First-principles data

Co2PtAl4 (R-3m), R-3m order with 50% unlike pairs / PET-OMat-S (machine-learned potential) / modulus of rigidity (Hill average) 79.75 GPa / Hill-averaged Young's modulus 203.3 GPa / ω_max(Γ) of the simulation cell 358.2 cm^-1 / total energy with respect to the R-3m configuration with 100% unlike-atom pairs -57.18 meV/atom / isotropic Poisson ratio (VRH) 0.275 / polycrystalline longitudinal elastic wave velocity vl 5.991 km s⁻¹